First-principles data

With ωB97M-V//r2SCAN+rVV10, we obtain for the reaction Si2H6 → SiH2(SiH3)* + H* (opening one of the surface's Si-O bonds) on a-SiO2 in the dried state (surface concentration of free OH: 1.4/nm²) with Si sites that are strained and exposed (1.45 nm² supercell) (remark: r2SCAN+rVV10 missed its lab check on barriers; one patch of a glass that a learned potential made; the slab has a lower form) an apparent barrier (transition state vs. separated reactants) of -0.16 eV. Calculations on Al substituting for Cu at the asymmetric 37° grain boundary (-4 -3 5)/(-1 0 1) in θ-CuAl2 (lowest-energy configuration found, 3.47 antisites/nm²) with r2SCAN (remark: not checked against measurements) yield an average segregation energy per antisite atom relative to a substitutional site in bulk CuAl2 (negative if bound) of -0.47 eV. With B2GP-PLYP-D3(BJ)//ωB97X-D3(BJ), we obtain for the gas-phase dissociative ionization e⁻ + WCl2(NH2) → WCl2⁺ + NH2 + 2 e⁻ (remark: not checked against measurements) a thermochemical threshold at 0 K of 12.26 eV. Calculations on SnO2:W (P42/mnm, 6.25% of the Sn sublattice, [W] = 1.7×10²¹ cm⁻³) (periodically repeated neutral dopants, lattice constants fixed at the undoped r2SCAN values, no SOC) with HSE06 on r2SCAN geometries (remark: not checked against measurements; one dopant per cell can't show mixed charge states; dopant states pin the Fermi level, so the carrier count is an estimate) yield a number of free electrons donated by each dopant atom of 0.20. With LAK, we obtain for Ti2Rh [I4/mmm, No. 139] (remark: not checked against measurements) a ballistic conductance per unit area across the (001) plane of 0.387 ×10¹⁵ S/m², a ballistic conductance per unit area across the (100) plane of 0.572 ×10¹⁵ S/m², a ballistic conductance per unit area across the (110) plane of 0.496 ×10¹⁵ S/m², a ballistic conductance per unit area across the (101) plane of 0.552 ×10¹⁵ S/m², a ballistic conductance per unit area across the (111) plane of 0.499 ×10¹⁵ S/m² and an orientation-averaged ballistic conductance per unit area of 0.488 ×10¹⁵ S/m². With PBE0-D3(BJ)//ωB97X-D3(BJ), we obtain for the dissociation of gaseous In(NH2)3 into In(NH2)2 and NH2 (remark: not checked against measurements) an energy required to break the bond at T = 0 K of 2.89 eV. With HSE06 on r2SCAN geometries, we obtain for an added Ru atom in a-AlN (Fermi level at the middle of the band gap) (remark: not checked against measurements; a learned potential made the glass) a thermodynamically stable charge state of 0.00 e. With LDA on rescaled PBEsol geometries, we obtain for the open step along [11-2] on the (111) surface of CoSi2 (fluorite structure, unreconstructed, terrace ending in a whole Si-Co-Si layer, one layer high, from the vicinal (375) surface with terraces 9.4 Å wide, second lowest-energy edge termination in PBEsol at midway chemical potentials, whose least coordinated atom is Si with 5 neighbours, stoichiometric) (remark: such dipoles came out smaller than the few measured ones) a dipole moment per step-edge period μ_step (positive for a work function decrease) of 0.314 D. With r2SCAN + T-matrix and Boltzmann transport, we obtain for substitutional Mg in C (carbon) [Fd-3m, No. 227] (+1 charge state with 3 unpaired e⁻, excluding scattering by free carriers) (remark: this method missed its lab check on dopants that give free carriers; leaves out scattering by the defect's spin or reorientation; rough, as it's largely extrapolated to long waves) a κL at 300 K with 1 × 10²¹ defects/cm³ of 186 W m⁻¹ K⁻¹. With HSE06, we obtain for the C–vacancy complex (C_Si–V_N) in β-silicon nitride (charge 0, spin 1/2, on the N site with 3 Si at a mean 1.73 Å, about Cs symmetry, nucleus: C with 3 N at 1.45 to 1.46 Å, part of the defect and with the most spin) an isotropic ¹³C hyperfine coupling constant of 252 MHz, a ¹³C anisotropic hyperfine parameter b (A∥ = a + 2b) of 70.0 MHz, a Voronoi spin population of the atom of 0.624 electrons, a Ns↑ − Ns↓ in the atom's PAW sphere of 0.046 electrons and a spin-up minus spin-down p occupation in the atom's PAW sphere of 0.359 electrons. With HSE06-D3(BJ)//r2SCAN+rVV10, we obtain for the reaction Sn* + HCOOH(g) → Sn(HCOO)* + H* (on O) at a top Sn atom (originally bonded to 5 O) on bare rutile SnO2(110) (1.29 nm² cell) (remark: not checked against measurements; sensitive to the slab's thickness) a ligand uptake energy (negative = exothermic) of -2.96 eV. With ωB97M-V//ωB97X-D3(BJ), we obtain for the gas-phase dissociative ionization e⁻ + GaMeCl2 → GaCl2⁺ + CH3 + 2 e⁻ (remark: not checked against measurements) a thermochemical threshold at 0 K of 11.34 eV. Calculations on the pre-reactive complex for gas-phase ligand exchange between ScBr3 and SiH2Cl2 to form ScBr2Cl and SiH2BrCl (singlet spin state) with PBE0-D3(BJ)//ωB97X-D3(BJ) (remark: not checked against measurements) yield a 298 K enthalpy referenced to the isolated reactants of -69.1 kJ mol⁻¹. With r2SCAN with half a core hole, we obtain for an O atom (neighbours Ga at 1.85 Å (which has 4 O), Zn at 2.04 Å (3 O), Zn at 2.05 Å (5 O), In at 2.14 Å (5 O)) in InGaZnO4 in a low-density amorphous state at 5.53 g/cm³ (quenched sample no. 3, free of defects, convolved with a 1 eV broadening function, energies calibrated on the observed peak of ZnO) (remark: not checked against measurements; a learned potential made the glass) an O K-edge XANES peak height (absolute cross section, peak 1 of 2) of 1.36 Mb and a σ_peak (O K-edge, 2nd of 2 peaks) of 1.01 Mb. Calculations on the gas-phase dissociative ionization e⁻ + ZrF4(NH3) → ZrF3(NH3) + F⁺ + 2 e⁻ with PBE0-D3(BJ)//ωB97X-D3(BJ) (remark: not checked against measurements) yield a thermochemical threshold at 0 K of 24.04 eV. With HSE06 on r2SCAN geometries, we obtain for an isolated Al atom dissolved in low-density a-SiO2 (averaged over the lowest-energy site in each cell) (remark: not checked against measurements; the glass is a bond-switching model) a (1+/0) level relative to the valence band maximum of 4.90 eV.